YTi2N3 (space group I4/mmm) by DFT-PBEsol -> lowest zone-center optical phonon frequency (negative if imaginary) 193.0 cm-1
ordered Sc₀.₂₅In₀.₅Al₀.₂₅N (space group I-4, no. 82) by DFT (r2SCAN) (remark: doubtful) -> directional harmonic mean hole mass ⟨1/m_h*⟩⁻¹ 3.714 m_0